Formula; System; Theory; Remark; Transition-state energy (relative to the separated reactants) [eV]; Activation barrier (from the adsorbed state) [eV]; Reaction energy (from the separated reactants to the adsorbed products) [eV]; Reaction energy (from the separated reactants to the separated products) [eV]
a-SiO2 (4.1 OH/nm²); "reaction O-[C4H12NSi]* + WF6 → O-WF5* + [C4H12NSi]F at a full inhibitor layer of bis(dimethylamino)dimethylsilane (bound by SiMe2(NMe2)2 + H* → SiC4H12N* + C2H7N; 2.1 per nm²), less one molecule per cell,, surface cell area 1.45 nm²"; rev-vdW-DF2//r2SCAN+rVV10; "not checked against measurements; one patch of a glass that a learned potential made; the reference layer relaxed to a lower form; the slab has a lower form"; 1.74; 2.05; 0.41; 0.15